First-principles data

At the r2SCAN level, beta-AuSe shows a bare conduction-electron plasma energy E<sub>p</sub> of 1.69 eV, a minimum unscreened plasma energy over polarizations of 0.74 eV, a lowest plasmon energy of 11.10 eV, a solar absorptivity of the opaque material of 65 %, a light transmittance τ<sub>v</sub> of a 10 nm layer of 42 % and a width of the photon-energy range with hyperbolic dispersion of 0.01 eV. At the r2SCAN level, Ba<sub>2</sub>HfVS<sub>6</sub> in Fm-3m shows a bare conduction-electron plasma energy E<sub>p</sub> of 1.94 eV, a lowest plasmon energy of 13.10 eV, a solar absorptivity of the opaque material of 72 %, a light transmittance τ<sub>v</sub> of a 10 nm layer of 54 % and a mean interband ε″ (800–2500 nm) of 3.4. At the r2SCAN level, CaIrGa<sub>4</sub> in Cmcm shows a bare conduction-electron plasma energy E<sub>p</sub> of 4.82 eV, a minimum unscreened plasma energy over polarizations of 4.08 eV, a lowest plasmon energy of 14.33 eV, a plasmonic FOM (−Re ε/Im ε) at 633 nm of 0.45, a solar absorptivity of the opaque material of 33 % and a light transmittance τ<sub>v</sub> of a 10 nm layer of 24 %. At the r2SCAN level, ScMg2Zn9 in R-3m shows a bare conduction-electron plasma energy E<sub>p</sub> of 4.74 eV, a minimum unscreened plasma energy over polarizations of 4.53 eV, a lowest plasmon energy of 12.63 eV, a plasmonic FOM (−Re ε/Im ε) at 633 nm of 0.03, a solar absorptivity of the opaque material of 33 % and a light transmittance τ<sub>v</sub> of a 10 nm layer of 12 %. According to r2SCAN+rVV10, Ba<sub>2</sub>PdBi<sub>3</sub> in Pmm2 has a bare conduction-electron plasma energy E<sub>p</sub> of 2.53 eV, a minimum unscreened plasma energy over polarizations of 2.15 eV, a lowest plasmon energy of 11.31 eV, a solar absorptivity of the opaque material of 54 %, a light transmittance τ<sub>v</sub> of a 10 nm layer of 33 % and a width of the photon-energy range with hyperbolic dispersion of 0.29 eV. At the r2SCAN level, Ca<sub>2</sub>Pt<sub>4</sub>CuAl<sub>3</sub> in P-4m2 shows a bare conduction-electron plasma energy E<sub>p</sub> of 4.19 eV, a minimum unscreened plasma energy over polarizations of 4.00 eV, a lowest plasmon energy of 13.86 eV, a plasmonic FOM (−Re ε/Im ε) at 633 nm of 0.53, a solar absorptivity of the opaque material of 34 % and a light transmittance τ<sub>v</sub> of a 10 nm layer of 30 %. At the r2SCAN level, Ca<sub>2</sub>Cu<sub>6</sub>As<sub>5</sub> in I4/mmm shows a bare conduction-electron plasma energy E<sub>p</sub> of 3.30 eV, a minimum unscreened plasma energy over polarizations of 3.03 eV, a lowest plasmon energy of 15.37 eV, a solar absorptivity of the opaque material of 53 %, a light transmittance τ<sub>v</sub> of a 10 nm layer of 34 % and a width of the photon-energy range with hyperbolic dispersion of 0.00 eV. According to r2SCAN, Ca3Ir2As3 in Cmcm has a bare conduction-electron plasma energy E<sub>p</sub> of 3.26 eV, a minimum unscreened plasma energy over polarizations of 1.93 eV, a lowest plasmon energy of 15.98 eV, a solar absorptivity of the opaque material of 52 %, a light transmittance τ<sub>v</sub> of a 10 nm layer of 39 % and a width of the photon-energy range with hyperbolic dispersion of 0.00 eV. At the r2SCAN level, BaRh3Ge2 in Imma shows a bare conduction-electron plasma energy E<sub>p</sub> of 3.84 eV, a minimum unscreened plasma energy over polarizations of 2.46 eV, a lowest plasmon energy of 11.86 eV, a solar absorptivity of the opaque material of 46 %, a light transmittance τ<sub>v</sub> of a 10 nm layer of 26 % and a width of the photon-energy range with hyperbolic dispersion of 0.00 eV. At the r2SCAN level, Zr2AgAl in I4/mmm shows a bare conduction-electron plasma energy E<sub>p</sub> of 4.67 eV, a minimum unscreened plasma energy over polarizations of 3.87 eV, a lowest plasmon energy of 14.62 eV, a solar absorptivity of the opaque material of 42 %, a light transmittance τ<sub>v</sub> of a 10 nm layer of 31 % and a width of the photon-energy range with hyperbolic dispersion of 0.00 eV. At the r2SCAN level, Sr<sub>2</sub>Au<sub>2</sub>Sn in Immm shows a bare conduction-electron plasma energy E<sub>p</sub> of 3.67 eV, a minimum unscreened plasma energy over polarizations of 1.91 eV, a lowest plasmon energy of 9.29 eV, a plasmonic FOM (−Re ε/Im ε) at 633 nm of 0.82, a solar absorptivity of the opaque material of 40 % and a light transmittance τ<sub>v</sub> of a 10 nm layer of 35 %. According to r2SCAN, Mg<sub>5</sub>Rh<sub>3</sub> in I4/mmm has a bare conduction-electron plasma energy E<sub>p</sub> of 4.83 eV, a lowest plasmon energy of 13.97 eV, a plasmonic FOM (−Re ε/Im ε) at 633 nm of 0.71, a solar absorptivity of the opaque material of 35 %, a light transmittance τ<sub>v</sub> of a 10 nm layer of 35 % and a width of the photon-energy range with hyperbolic dispersion of 0.00 eV. According to r2SCAN, HfIrPdGa in I-4m2 has a bare conduction-electron plasma energy E<sub>p</sub> of 1.82 eV, a minimum unscreened plasma energy over polarizations of 1.67 eV, a lowest plasmon energy of 17.27 eV, a solar absorptivity of the opaque material of 46 %, a light transmittance τ<sub>v</sub> of a 10 nm layer of 20 % and a width of the photon-energy range with hyperbolic dispersion of 0.00 eV. According to r2SCAN, Sc<sub>2</sub>WRuC<sub>3</sub> in Cm has a bare conduction-electron plasma energy E<sub>p</sub> of 2.88 eV, a minimum unscreened plasma energy over polarizations of 2.47 eV, a lowest plasmon energy of 12.78 eV, a solar absorptivity of the opaque material of 48 %, a light transmittance τ<sub>v</sub> of a 10 nm layer of 28 % and a width of the photon-energy range with hyperbolic dispersion of 0.00 eV. According to r2SCAN, Pd<sub>2</sub>Cu<sub>2</sub>Au in C2/m has a bare conduction-electron plasma energy E<sub>p</sub> of 5.49 eV, a minimum unscreened plasma energy over polarizations of 5.26 eV, a plasmonic FOM (−Re ε/Im ε) at 633 nm of 0.50, a solar absorptivity of the opaque material of 34 %, a light transmittance τ<sub>v</sub> of a 10 nm layer of 28 % and a width of the photon-energy range with hyperbolic dispersion of 0.00 eV. At the r2SCAN level, MnFe<sub>6</sub>Ga in P-6m2 shows a bare conduction-electron plasma energy E<sub>p</sub> of 3.41 eV, a minimum unscreened plasma energy over polarizations of 2.69 eV, a lowest plasmon energy of 14.95 eV, a solar absorptivity of the opaque material of 39 %, a light transmittance τ<sub>v</sub> of a 10 nm layer of 15 % and a width of the photon-energy range with hyperbolic dispersion of 0.00 eV. At the r2SCAN level, Ca<sub>2</sub>Ni<sub>5</sub>Si<sub>4</sub> in Fmmm shows a bare conduction-electron plasma energy E<sub>p</sub> of 3.58 eV, a minimum unscreened plasma energy over polarizations of 3.10 eV, a lowest plasmon energy of 16.82 eV, a plasmonic FOM (−Re ε/Im ε) at 633 nm of 0.20, a solar absorptivity of the opaque material of 45 % and a light transmittance τ<sub>v</sub> of a 10 nm layer of 40 %. According to r2SCAN, YC2 in C2/m has a bare conduction-electron plasma energy E<sub>p</sub> of 3.07 eV, a minimum unscreened plasma energy over polarizations of 1.92 eV, a lowest plasmon energy of 11.05 eV, a solar absorptivity of the opaque material of 58 %, a light transmittance τ<sub>v</sub> of a 10 nm layer of 45 % and a width of the photon-energy range with hyperbolic dispersion of 0.00 eV. According to r2SCAN, CaMg<sub>11</sub>Zn in C2/m has a bare conduction-electron plasma energy E<sub>p</sub> of 4.89 eV, a minimum unscreened plasma energy over polarizations of 4.60 eV, a lowest plasmon energy of 10.71 eV, a plasmonic FOM (−Re ε/Im ε) at 633 nm of 1.8, a solar absorptivity of the opaque material of 16 % and a light transmittance τ<sub>v</sub> of a 10 nm layer of 23 %. At the r2SCAN level, TiV<sub>2</sub>W in Fm-3m shows a bare conduction-electron plasma energy E<sub>p</sub> of 5.71 eV, a lowest plasmon energy of 10.46 eV, a solar absorptivity of the opaque material of 41 %, a light transmittance τ<sub>v</sub> of a 10 nm layer of 22 % and a mean interband ε″ (800–2500 nm) of 31. According to r2SCAN, MoFe4Cu in F-43m has a bare conduction-electron plasma energy E<sub>p</sub> of 2.75 eV, a lowest plasmon energy of 11.48 eV, a solar absorptivity of the opaque material of 38 %, a light transmittance τ<sub>v</sub> of a 10 nm layer of 16 % and a mean interband ε″ (800–2500 nm) of 58. At the r2SCAN level, EuGa2Al2 in I4/mmm shows a bare conduction-electron plasma energy E<sub>p</sub> of 3.88 eV, a minimum unscreened plasma energy over polarizations of 3.10 eV, a lowest plasmon energy of 13.87 eV, a solar absorptivity of the opaque material of 42 %, a light transmittance τ<sub>v</sub> of a 10 nm layer of 17 % and a width of the photon-energy range with hyperbolic dispersion of 0.00 eV. At the r2SCAN level, Ag<sub>2</sub>Sn in C2/m shows a bare conduction-electron plasma energy E<sub>p</sub> of 6.94 eV, a minimum unscreened plasma energy over polarizations of 6.24 eV, a lowest plasmon energy of 9.85 eV, a plasmonic FOM (−Re ε/Im ε) at 633 nm of 1.1, a solar absorptivity of the opaque material of 22 % and a light transmittance τ<sub>v</sub> of a 10 nm layer of 23 %. At the r2SCAN level, Er<sub>3</sub>Ni<sub>7</sub>B<sub>2</sub> in P6<sub>3</sub>/mmc shows a bare conduction-electron plasma energy E<sub>p</sub> of 2.77 eV, a minimum unscreened plasma energy over polarizations of 2.45 eV, a lowest plasmon energy of 10.94 eV, a plasmonic FOM (−Re ε/Im ε) at 633 nm of 0.20, a solar absorptivity of the opaque material of 40 % and a light transmittance τ<sub>v</sub> of a 10 nm layer of 23 %. According to r2SCAN, Y<sub>3</sub>Ag<sub>2</sub>Au in P-3m1 has a bare conduction-electron plasma energy E<sub>p</sub> of 4.67 eV, a minimum unscreened plasma energy over polarizations of 4.55 eV, a lowest plasmon energy of 11.59 eV, a plasmonic FOM (−Re ε/Im ε) at 633 nm of 0.66, a solar absorptivity of the opaque material of 39 % and a light transmittance τ<sub>v</sub> of a 10 nm layer of 55 %. At the r2SCAN level, Zr<sub>3</sub>O in R-3c shows a bare conduction-electron plasma energy E<sub>p</sub> of 2.13 eV, a minimum unscreened plasma energy over polarizations of 1.77 eV, a lowest plasmon energy of 14.58 eV, a solar absorptivity of the opaque material of 45 %, a light transmittance τ<sub>v</sub> of a 10 nm layer of 22 % and a width of the photon-energy range with hyperbolic dispersion of 0.00 eV. At the r2SCAN level, CaLaPtCu in Amm2 shows a bare conduction-electron plasma energy E<sub>p</sub> of 3.71 eV, a minimum unscreened plasma energy over polarizations of 2.67 eV, a lowest plasmon energy of 11.15 eV, a plasmonic FOM (−Re ε/Im ε) at 633 nm of 0.14, a solar absorptivity of the opaque material of 43 % and a light transmittance τ<sub>v</sub> of a 10 nm layer of 38 %. At the r2SCAN level, SrAu6Ge2 in P4/mmm shows a bare conduction-electron plasma energy E<sub>p</sub> of 5.34 eV, a minimum unscreened plasma energy over polarizations of 4.99 eV, a lowest plasmon energy of 11.44 eV, a plasmonic FOM (−Re ε/Im ε) at 633 nm of 0.27, a solar absorptivity of the opaque material of 36 % and a light transmittance τ<sub>v</sub> of a 10 nm layer of 22 %. According to r2SCAN, LiAu<sub>3</sub> in Pm-3m has a bare conduction-electron plasma energy E<sub>p</sub> of 6.62 eV, a plasmonic FOM (−Re ε/Im ε) at 633 nm of 3.5, a solar absorptivity of the opaque material of 22 %, a light transmittance τ<sub>v</sub> of a 10 nm layer of 53 % and a mean interband ε″ (800–2500 nm) of 51. At the r2SCAN level, Ir<sub>5</sub>CuGa<sub>4</sub> in P4/mmm shows a bare conduction-electron plasma energy E<sub>p</sub> of 5.02 eV, a minimum unscreened plasma energy over polarizations of 3.90 eV, a lowest plasmon energy of 20.53 eV, a solar absorptivity of the opaque material of 44 %, a light transmittance τ<sub>v</sub> of a 10 nm layer of 27 % and a width of the photon-energy range with hyperbolic dispersion of 0.00 eV. According to r2SCAN, SrMg<sub>2</sub>PtSi in I4mm has a bare conduction-electron plasma energy E<sub>p</sub> of 4.53 eV, a minimum unscreened plasma energy over polarizations of 3.31 eV, a lowest plasmon energy of 11.41 eV, a plasmonic FOM (−Re ε/Im ε) at 633 nm of 0.11, a solar absorptivity of the opaque material of 44 % and a light transmittance τ<sub>v</sub> of a 10 nm layer of 27 %. According to r2SCAN, La2RuCu in Fm-3m has a bare conduction-electron plasma energy E<sub>p</sub> of 4.68 eV, a lowest plasmon energy of 11.07 eV, a plasmonic FOM (−Re ε/Im ε) at 633 nm of 0.02, a solar absorptivity of the opaque material of 41 %, a light transmittance τ<sub>v</sub> of a 10 nm layer of 21 % and a mean interband ε″ (800–2500 nm) of 31.